We ran GGA-PBE on LiCoAsO4 [Pc] and found that its mean atomic volume is 13.2 A^3/atom.
We ran r²SCAN on Y4Ir7Ga6 [Im-3m] (no spin) and found that its mean atomic volume is 17.2 A^3/atom.
When Li2BeCl4 [I-42m] is calculated with GGA-PBE, the mean atomic volume is 22.5 A^3/atom.
We ran rev-vdW-DF2 on PbLuAuSe3 [Cmcm] and found that its mean atomic volume is 24.3 A^3/atom.